rhombohedral LaAlO3, complex of Mg at the Al position and Sr at the La position by HSE06 (remark: the host may rearrange around Mg_Al–Sr_La(+2); a level of Mg_Al–Sr_La may be missing) -> binding energy E_b for Mg_Al (q = +2) + Sr_La (q = 0) → (Mg_Al–Sr_La) (q = +2) (positive = bound) 0.44 eV